Within rev-vdW-DF2, a neutral missing tin atom (VSn) in PtS3SnTe (#156) (supercell size: 24 atoms) is found to have a density of states within about 0.4 eV of the Fermi level of 0.215 states/eV per atom.